LAK gives monoclinic Ba20Ca20Mg19Si3P38 (Cm) (spin polarization neglected) a formation energy of -1.16 eV per atom.

r²SCAN+U gives monoclinic nickel dichromate (NiCr2O7) (P21) a formation energy of -1.53 eV per atom.

r²SCAN gives monoclinic iron palladium (FePd) (C2/m) a formation energy of -0.06 eV per atom.

r²SCAN predicts that tetragonal Th2Co2In (P4/mbm) has a formation energy of -0.25 eV per atom.

r²SCAN+rVV10 predicts that Ta10Te5Se13 (Cm) has a formation energy of -0.76 eV per atom.

HSE06 predicts that garnet-type Sr3Y2Ge3O12 has a formation energy of -2.76 eV per atom.

r²SCAN gives orthorhombic ScHf6TaGe16 (Cmm2) a formation energy of -0.44 eV per atom.

r²SCAN+rVV10 gives Sc3TiRh4BiTe3 (P-43m) a formation energy of -1.06 eV per atom.

r²SCAN predicts that monoclinic beryllium diphosphide (BeP2) (C2/c) has a formation energy of -0.40 eV per atom.

r²SCAN+rVV10 predicts that monoclinic Bi31MoAs16S32 (Pm) has a formation energy of -0.28 eV per atom.

r²SCAN+rVV10 gives CuHgBe2GaTe5 (P21) a formation energy of -0.32 eV per atom.

r²SCAN+rVV10 gives tetragonal ordered InSb0.5As0.5 (P41212) a formation energy of -0.19 eV per atom.

r²SCAN+rVV10 gives Ba2CdO3 (Immm) a formation energy of -2.29 eV per atom.

r²SCAN gives monoclinic Na2MgNb4O8 (P2/m) a formation energy of -2.59 eV per atom.

r²SCAN+rVV10 gives cubic Li3IrPd4Cd4In4 (P-43m) a formation energy of -0.44 eV per atom.

r²SCAN predicts that rhombohedral Pt4GeAs7 (R3) has a formation energy of -0.54 eV per atom.

r²SCAN+rVV10 predicts that orthorhombic Sc3Ge2Te (Pmmn) has a formation energy of -1.06 eV per atom.

r²SCAN+rVV10 gives Ruddlesden-Popper Ba3Zr2S7 (P42/mnm) a formation energy of -2.21 eV per atom.

r²SCAN predicts that rhombohedral SrLa2SnF4 (R-3m) has a formation energy of -3.23 eV per atom.

HSE06 predicts that orthorhombic La3NbO7 (Cmcm) has a formation energy of -3.41 eV per atom.

r²SCAN gives Ta6PdTe (P21/m) a formation energy of -0.12 eV per atom.

r²SCAN predicts that rhombohedral Y4InN5 (R-3m) has a formation energy of -1.55 eV per atom.

r²SCAN gives monoclinic manganese pyroarsenate (Mn2As2O7) (P21/c) a formation energy of -1.61 eV per atom.

r²SCAN+rVV10 gives triclinic CH3NH3InGe2Cl6 (P1) a formation energy of -0.72 eV per atom.